Calculated properties

At the DD-PBE0 on HSE06 geometries level, Mn on the La site in hexagonal La2O3 (charge 0, spin 2, about C1 symmetry, nucleus: La with 7 O at 2.34 to 2.98 Å, 3.91 Å from the atom with the most spin) (remark: hardly checked against measurements for such a metal; the isotropic part lacks core polarization) shows an isotropic hyperfine constant a_iso of ¹³⁹La of 3.56 MHz and an anisotropic ¹³⁹La hyperfine coupling constant b (A∥ = a + 2b) of 0.35 MHz.